Simulation summary

With r2SCAN, we obtain for copper at the nickel position in MgNiSi [P4/nmm] (1-in-8 replacement) a substitutional energy of 0.73 eV.